PBEsol gives tetragonal titanium ruthenium silicide Ti₂RuSi₂(100) surface [P4/mbm, tetragonal] (thickness t = 12.3 Å) a density of states within about 0.2 eV of the Fermi energy of 0.706 states/eV per atom. rVV10 gives P_C in rhombohedral graphite (C) [R3̄m, rhombohedral] (1 of 64 replaced) (remark: doubtful: the moment doesn't fit the electron count, so bands are partly filled on this k-mesh) a net spin magnetization integrated over the cell of 0.555 μ_B and a highest spin magnetic moment among all atomic sites of 0.039 μ_B. PET-OMat-S (machine-learned potential) gives tetragonal TiVZn₄ intermetallic [P4/mmm, tetragonal] a volume per atom of 15 Å³ per atom. r2SCAN predicts that monoclinic Au₄Ag₂Cd₂Sn intermetallic [C2/m, monoclinic] has a formation enthalpy of -0.1 eV atom⁻¹. r2SCAN gives the (100) surface of ThAsS [P4/nmm] (7.9 Å film) a ⟨d_NN⟩ of 2.807 Å, a distance between the top and bottom atomic planes of the slab of 6.470 Å and a shortest interatomic distance of 2.623 Å. WC gives Ba4Te3Se [Im-3m] an orientationally averaged effective hole mass (harmonic average) of 0.268 m_0. HSE06 predicts that Ge_V in A15 V₃Au [Pm3̄n, cubic] (1 of 24 replaced) (remark: doubtful: it includes the strain energy of another functional's geometry) has an energy of substitution of -0.1 eV. HSE06 predicts that Y2ScGa2 [P4/mbm] has a density of states within about 0.4 eV of the Fermi energy of 0.644 states/eV per atom. PBEsol+D3(BJ) predicts that monoclinic Na₇Ag₅Sb₄O₁₆ [P2, monoclinic] has a calculated band gap of 0.7 eV. HSE06 predicts that a (110) film of Y4AgAl3 (about 10 Å thick) has a density of states within about 0.2 eV of the Fermi energy of 0.462 states/eV per atom. MACE-MPA-0 (machine-learned potential) predicts that the (001) face of orthorhombic Ti₂Ni₃ intermetallic [Cmcm, orthorhombic] (thickness t = 8.5 Å) has a surface energy of 1.7 J/m2. WC gives the (110) surface of Y3AgZn2 [P4/mmm] (7.5 Å film) (remark: doubtful: it includes the strain energy of another functional's geometry) a surface energy of 1.4 J/m2. PBEsol gives a film, in (0001) orientation, of NbCo₃ intermetallic (thickness ≈ 14 Å, Rh substituted for the outermost Co) a density of states within about 0.2 eV of the Fermi energy of 1.187 states/eV per atom. r2SCAN gives Co_Pd in cubic Pd₂AgZn intermetallic [Fm3̄m, cubic] (1 of 16 replaced) (remark: doubtful: the run may have ended in a false, metastable or unconverged electronic or spin state) a density of states within about 0.4 eV of the Fermi energy of 0.305 states/eV per atom, a spin polarization ratio near the Fermi energy of -23.67 %, a net spin magnetization integrated over the cell of 1.284 μ_B and a highest spin magnetic moment among all atomic sites of 1.836 μ_B. r2SCAN predicts that neutral Oᵢ in trigonal CsTiO₆I [P312, trigonal] (periodic cell with 27 atoms) has a maximum atomic displacement in the host lattice of 0.428 Å. WC predicts that triclinic Ti₂TaSi₅Ge [P1, triclinic] (remark: doubtful: it includes the strain energy of another functional's geometry) has a formation enthalpy of -0.6 eV atom⁻¹.